Calculated properties

We ran DFT-HSE06 on aluminum-site scandium adjacent to a missing nitrogen atom in AlN (aluminium nitride) (charge 0, spin 1/2, about Cs symmetry, nucleus: Sc with 4 N at 2.08 to 2.88 Å, part of the defect and with the most spin) (remark: transition-metal guests' couplings missed their lab check; the orbital term is left out, and may be large) and found that its ⁴⁵Sc HFC principal component Aii (smallest by absolute value) is 3.65 MHz, its intermediate-magnitude principal value of the ⁴⁵Sc hyperfine tensor is -35.1 MHz, its scandium-45 principal hyperfine parameter of greatest magnitude is 69.0 MHz and its ⁴⁵Sc hyperfine A_iso (core-polarization term) is -43.0 MHz.
We ran DFT-HSE06 on zirconium-site aluminum adjacent to zirconium-site scandium in monoclinic zirconium oxide (charge -1, spin 1/2, about C1 symmetry, nucleus: Sc with 7 O at 2.06 to 2.37 Å, part of the defect, 2.37 Å from the atom with the most spin) (remark: transition-metal guests' couplings missed their lab check; this charge is never the stable one) and found that its ⁴⁵Sc HFC principal component Aii (smallest by absolute value) is -8.73 MHz, its intermediate-magnitude principal value of the ⁴⁵Sc hyperfine tensor is -9.59 MHz, its scandium-45 principal hyperfine parameter of greatest magnitude is -9.77 MHz and its ⁴⁵Sc hyperfine A_iso (core-polarization term) is 0.91 MHz.